rev-vdW-DF2 gives Mo(PF2)2(PF3)* dissociation into Mo(PF2)2* and PF3* on Mo(110) (remark: this method missed its lab check; a ligand is bound by another atom than usual; the saddle is mainly another motion than the bond's breaking; a reactant or product has no intact minimum; further bonds break past the saddle) an activation energy from the adsorbed reactant of 0.06 eV.